First-principles data

bare TiN(100), reaction [C5H7O2]* + RuO4 → [C5H7O2]O2RuO2* at a full inhibitor layer of acetylacetone (enol) (bound by Hacac → C5H7O2* + ½ H2; 3.4 per nm²), 1.78 nm² cell / optB88-vdW//r²SCAN+rVV10 (remark: not checked against measurements) / transition-state energy (relative to the separated reactants): -0.31 eV / reaction energy (from the separated reactants to the adsorbed products): -1.56 eV